First-principles data

C_3≡B configuration, B substituting for the dangling-bond Si, near the Al2O3/4H-SiC(0001) interface, 0.9 Å into the 4H-SiC from its (0001) silicon-face interface with Al2O3 (interface 1)
functional: HISS
remark: one site in one model; not checked against measurements
passivation reaction energy (negative if exothermic) exchanging atoms with α-rhombohedral B and Si (Fermi level at mid-gap of 4H-SiC): -0.16 eV

baddeleyite (O2Zr), Mo_{i}, optimal growth conditions for doping, Mo at 0 eV on a chemical-potential scale where the pure element is 0
functional: r²SCAN with HSE06 band edges
remark: a lower state may be missing; not checked against measurements
defect formation energy ΔHD,q (q = -1, EF = EV): 10.04 eV
defect formation energy ΔHD,q (q = -2, EF = EV): 14.97 eV